Computed values

According to r2SCAN+rVV10 with HSE06 band edges, As on Ga's site in Ga4Sb3As (I-42m) (remark: further charges may be stable) has an emission width at 300 K (electron capture at charge +1) of 0.18 eV.
According to HSE06, a complex of an Al monovacancy and Ca on the Al site in sapphire (Al2O3) (remark: Ca_Al–v_Al can rearrange into a lower defect; v_Al can rearrange into a lower defect) has a binding energy (positive if they attract) (Ca_Al(-1) + v_Al(-1) → Ca_Al–v_Al(-2)) of 0.85 eV and a binding energy (positive if they attract) (Ca_Al(-1) + v_Al(-2) → Ca_Al–v_Al(-3)) of 0.07 eV.
According to HSE06, a complex of P on the Si site and Ga on the Si site in 4H-SiC has a binding energy (positive if they attract) (Ga_Si(-1) + P_Si(+1) → Ga_Si–P_Si(0)) of 0.51 eV.
At the r2SCAN+rVV10 level, the (10-1) HoNa3Cl6 surface (P21/c) (Cl-terminated, with Cl beneath) shows a surface energy of 0.33 J/m2.
According to r2SCAN, the (010) surface of Cu2CdSiS4 (Pmn21) (ending in 2 S over 2 Cu) has a tensile surface stress averaged over directions of 0.2 N/m.
At the r2SCAN level, the (010) Sc2Se3 surface (Fddd) (Sc2Se3-terminated, with Sc2Se3 beneath) shows a tensile surface stress averaged over directions of 0.9 N/m.
At the r2SCAN+U level, the (011) MnCs3O3 surface (P-1) (Cs-terminated, with Cs and Cs beneath, from the bulk band edges) (remark: The ionisation energy lies outside the usual range, so it may be wrong) shows an electron affinity of -0.29 eV.
According to r2SCAN, the (101) IrSrGe3 surface (I4mm) (Sr-terminated, with Ge and Ir beneath and, on the other side, Ge-terminated, with Ge and Ir beneath) has a mean surface energy of 1.03 J/m² and a mean tensile surface stress averaged over directions of 1.3 N/m.
According to HSE06, N on O's site in baddeleyite-type NbON (P21/c) has a transition level above valence band (0/-1) of 0.78 eV and a transition level below conduction band (0/-1) of 1.98 eV.
At the HSE06 level, Br on the Se site in In6Se7 (P21/m) (site 2e at 0.83 0.25 0.97) (remark: further charges may be stable) shows a transition level above valence band (+1/0) of 0.31 eV and a transition level below conduction band (+1/0) of 0.00 eV.
According to r2SCAN+rVV10 with HSE06 band edges, N on the Te site in defect chalcopyrite Al2CdTe4 (I-4) (in the growth that favours it most) (remark: further charges may be stable) has a formation energy with Fermi level at valence band top (charge 0) of 3.34 eV and a formation energy with Fermi level at valence band top (charge -1) of 3.86 eV.
According to r2SCAN, a statistically disordered mixed crystal of (CoxNi1−x)2MnSn (x = 0.75) (Fm-3m) has a mixing energy of -30.0 meV/atom, an interaction parameter of -0.320 eV per shared site, a net spin moment of 1.38 μB/atom, a density of 9.01 g/cm³ and a volume above Vegard's law of 1.0 %.
At the HSE06 level, a complex of Sn on the In site and a Ga-on-Zn antisite in ZnGaInO4 (P2/m) (an ordered alloy) shows a net spin moment (charge +2) of 0 μB.
At the r2SCAN+rVV10 level, the (011) Rb2S5 surface (P212121) (terminated by half a plane of S, with Rb2S2 beneath, from the bulk band edges) shows an ionization energy of 4.50 eV.
According to r2SCAN, the (111) CsCl-type ZnTb surface (Tb-terminated, with Zn beneath and, on the other side, Zn-terminated, with Tb beneath) has a mean surface energy of 1.28 J/m² and a mean tensile surface stress averaged over directions of 0.9 N/m.
According to r2SCAN with HSE06 band edges, a native O interstitial in scheelite-type CaSeO4 (in equilibrium with the phases into which the crystal would decompose) has a formation energy with Fermi level in mid gap of 3.00 eV.
According to r2SCAN+rVV10, the (110) AuLaSe2 surface (Pbcm) (Se-terminated, with La beneath) has a surface energy of 0.67 J/m2.
At the r2SCAN level, a small electron polaron in InAg2BS4 (I-4) (remark: no self-trapped carrier was found) shows a trapping energy of 0.00 eV.
At the HSE06 level, a vanadium monovacancy in scheelite-type VYO4 (remark: further charges may be stable) shows a transition level above valence band (-2/-5) of 3.30 eV and a transition level below conduction band (-2/-5) of 1.10 eV.
According to r2SCAN, the (10-11) WSc6O12 surface (R-3) (terminated by 2 O, with Sc beneath, from the bulk band edges) has an ionization energy of 7.18 eV.
According to DD-RSH-CAM, a Se monovacancy in ordered Bi2Se0.5S2.5 (C2/m) (remark: further charges may be stable) has a transition level above valence band (+2/0) of 0.37 eV and a transition level below conduction band (+2/0) of 0.53 eV.
According to r2SCAN+rVV10 with HSE06 band edges, Mg on Cd's site in MgCd3Se4 (P-43m) (in the growth that favours it most) has a formation energy with Fermi level at valence band top (charge +2) of 0.98 eV and a formation energy with Fermi level at valence band top (charge 0) of 0.02 eV.
According to r2SCAN+rVV10, Ta5S8 (C2/m) has a layer strain when freed of 0.0 %, a layer spacing in the crystal of 12.46 Å and a shortest contact between layers of 3.49 Å.
At the r2SCAN with HSE06 band edges level, N on the O site in Mo4Y2O15 (P21/c) (site 4e at 0.26 0.64 0.38) (remark: further charges may be stable) shows an emission width at 300 K (hole capture at charge -1) of 0.62 eV.
According to r2SCAN, the (10-10) AlFeSm3S7 surface (P63) (terminated by half a plane of Fe, with 2 S beneath) (remark: 4f levels left out) has a tensile surface stress averaged over directions of -0.4 N/m.
At the r2SCAN+rVV10 level, MnVS4 (C2/m) shows a nearest neighbours (Mn–S) of 2.34 Å and a nearest neighbours (V–S) of 2.36 Å.
According to r2SCAN, the (10-10) surface of Zr4C2TeSe (P-6m2) (ending in Te (out of Zr2Te) over 2 Zr (out of Zr2Se) and 2 C and, on the other side, ending in Se (out of Zr2Se) over 2 Zr (out of Zr2Te) and 2 C) has a mean surface energy of 1.61 J/m² and a mean tensile surface stress averaged over directions of 2.0 N/m.
At the r2SCAN+rVV10 level, a neutral Se monovacancy in In2SeS2 (I41md) (Se-rich) shows a unrelaxed formation energy of 2.43 eV and a change of net moment of 0.0 μB.
Measurements on Fe3O4 (magnetite, Fd-3m) find a work function of 5.2 eV (approximate value). According to r2SCAN, the (011) Fe3O4 surface (Imma) (terminated by half a plane of Fe, with Fe and 4 O beneath) has a work function of 4.22 eV.
According to r2SCAN with HSE06 band edges, Sr on the Ag site in Ag3LaP2S8 (C2/c) (site 8f at 0.15 0.11 0.77, in the growth that favours it most) has a formation energy with Fermi level in mid gap of 1.30 eV.
At the r2SCAN with HSE06 band edges level, an Y monovacancy in delafossite CuYO2 (R-3m) (remark: further charges may be stable) shows an emission width at 300 K (electron capture at charge -2) of 0.50 eV.
At the r2SCAN level, the (13-1) Zn2GeAs3 surface (Cc) (terminated by half a plane of As, with Zn2Ge beneath) shows a mean surface energy of 0.61 J/m² and a mean tensile surface stress averaged over directions of -0.4 N/m.